First-principles data

ωB97M-V//ωB97X-D3(BJ) run on gaseous Co(CF3)(CO)4, name: tetracarbonyl(trifluoromethyl)cobalt finished: Co 3d component of the MO hosting the attached electron after geometry relaxation of the anion = 35 %, C 2p component of the MO hosting the attached electron after geometry relaxation of the anion = 30 %, O 2p component of the MO hosting the attached electron after geometry relaxation of the anion = 14 %, C 2s component of the MO hosting the attached electron after geometry relaxation of the anion = 14 %, proportion of the additional electron's orbital in the relaxed negative ion not described by the free atoms' occupied shells = 4 %, rms radius of the added electron's orbital at the anion equilibrium geometry = 1.8 Å